First-principles data

compound, symmetry, system, theory, remark, result
monoclinic GeSi2N4, "P21/m, #11", "(010) face, 6.0 Å film", HSE06@PBE, -, ionization energy 7.03 eV
rock-salt barium sulfide, "Fm-3m, #225", "(110) face, 11.2 Å film", DFT-PBEsol, -, surface energy 0.73 J/m2
orthorhombic Ge7Si3, "Imm2, #44", "neutral Ge monovacancy (site 4 of 4), 30-atom cell, Si-rich", DFT-PBEsol, doubtful, formation energy 2.67 eV
orthorhombic Sn3ZnO4, "Pmm2, #25", "freestanding sheet, 1 layer", r2SCAN+D3(BJ), doubtful, electron affinity 2.22 eV
orthorhombic SnGe, "Imm2, #44", "P incorporated on the Ge sublattice (site 3 of 5), 1 in 15", DFT-PBE, doubtful: it relaxed to a cell whose proportions differ from the given one's by over 8%, density of states within about 0.4 eV of the Fermi level 0.171 states/eV per atom
cubic Fe2CoRh, "Fm-3m, #225", -, PET-OMat-S (machine-learned potential), -, transverse speed of sound in a polycrystal 2.338 km/s; elastic Debye temperature 336.9 K
monoclinic Sn2SSe3, "Pm, #6", "freestanding sheet, 1 layer", DFT (LDA), -, theoretical band gap 0.69 eV
GaAlN2, P3m1, "(11-20) surface, 7.9 Å film", DFT-PBE, -, ionization energy 5.68 eV